Al₂NiSc (001) [Cmcm, #63], 6.6 Å film / r2SCAN / workfunction 4.02 eV
Al₅Cu₂Ni₂Ru, film, in (110) orientation,, about 8 Å thick (on the ordered crystal's own axes), with Ti for the outermost Al / PBEsol / workfunction 4.28 eV
CoSeS [P3m1, #156], 2D sheet, 1 layer / r²SCAN+rVV10 (remark: doubtful) / workfunction 5.57 eV
PtBaSi₃ (100) [I4mm, #107], 4.4 Å film / GAM / workfunction 3.31 eV